- m-HfO2, defect pair of a fluorine-on-oxygen substitution and a lutetium-on-hafnium substitution, charge +1, spin 1/2, on the O site with 3 Hf at a mean 2.08 Å, about C1 symmetry, nucleus: O with 3 Hf at 2.04 to 2.16 Å, 2.83 Å from the atom with the most spin: hybrid DFT (HSE06) principal ¹⁷O hyperfine value (smallest in size) 0.48 MHz, principal ¹⁷O hyperfine value (middle in size) 0.79 MHz, principal ¹⁷O hyperfine value (largest in size) -18.8 MHz, core-polarization part of the isotropic ¹⁷O hyperfine coupling 5.38 MHz
- corundum (Al2O3), scandium-on-aluminum substitution, charge -1, spin 1/2, about C1 symmetry, nucleus: O with 4 Al at 1.85 to 1.98 Å, 3.31 Å from the atom with the most spin: hybrid DFT (HSE06) principal ¹⁷O hyperfine value (smallest in size) -15.2 MHz, principal ¹⁷O hyperfine value (middle in size) -15.2 MHz, principal ¹⁷O hyperfine value (largest in size) -18.5 MHz, core-polarization part of the isotropic ¹⁷O hyperfine coupling 0.39 MHz